Simulation summary

* Hf1 S6 Ta1 V1 [P3m1], -1% strain applied along the [11̄00] axis: PBE+D3(BJ) unit-cell parameter c 16.97 angstrom, theoretical density 5.956 g/cm^3, average distance from each atom to its closest neighbor 2.446 angstrom, shortest V–X distance (X in the first shell) 2.375 angstrom, maximum first-shell V–neighbour separation r_max 2.389 angstrom, mean transverse strain ε_trans 0.180 %
* FeCoCr4O8 [Imm2]: PBE+U cell parameter a 6.052 angstrom, b lattice parameter 6.055 angstrom, unit-cell parameter c 8.391 angstrom
* Ge5 Si7 [Cm], under biaxial strain of -0.5% in the (001) plane: GFN1-xTB (tight binding) volume per atom 22.8 Å³/atom
* Ag2 O2 Zn1 [P2₁/c], under biaxial strain of -1% in the (100) plane: PET-OMat-S (machine-learned potential) strain energy E_s 1.019 meV/atom, mean biaxial stress (tension positive) -1.065 GPa